First-principles data

HSE06 gives an Al$_{3}$TiHf$_{2}$(10$\bar{1}$0) slab (space group No. 194) (d$_{slab}$ = 9.2 Å) (remark: doubtful: it includes the strain energy of another functional's geometry) a surface energy of 1.81 J m⁻².
LDA gives the (001) surface of BaAs3 (space group P21/c) (8.5 Å film) (remark: doubtful: it includes the strain energy of another functional's geometry) a surface energy of 0.59 J m⁻².
PET-OMAD-S (machine-learned potential) predicts that the (10-10) surface of CaCuSn (space group P-62m) (6.4 Å film) has a surface energy of 0.85 J m⁻².
HISS gives a Mo$_{3}$W$_{4}$Ta$_{4}$(100) slab (space group No. 12) (d$_{slab}$ = 14.3 Å) (remark: doubtful: it includes the strain energy of another functional's geometry) a surface energy of 3.65 J m⁻².
HISS predicts that a Zr$_{2}$S$_{3}$(11$\bar{2}$0) slab (space group No. 148) (d$_{slab}$ = 9.2 Å) (remark: doubtful: it includes the strain energy of another functional's geometry) has a surface energy of 0.81 J m⁻².
PET-MAD-S 1.6 (machine-learned potential) predicts that an AuFr$_{5}$Br$_{4}$(100) slab (space group No. 139) (d$_{slab}$ = 7.8 Å) has a surface energy of 0.17 J m⁻².
TM predicts that a thortveitite-type scandium pyrogermanate(110) slab (d$_{slab}$ = 15.4 Å) (remark: doubtful: it includes the strain energy of another functional's geometry) has a surface energy of 1.07 J m⁻².
PET-OMat-S (machine-learned potential) predicts that an Al$_{4}$Ni$_{2}$HfY(010) slab (space group No. 38) (d$_{slab}$ = 8.1 Å) has a surface energy of 1.63 J m⁻².